According to revPBE, Al$_4$PbSnO$_8$ (#6) (remark: doubtful: it includes the strain energy of another functional's geometry) has a mixing energy relative to PbAl$_2$O$_4$ and SnAl$_2$O$_4$ in the Ama2 structure of -3.272 meV/atom.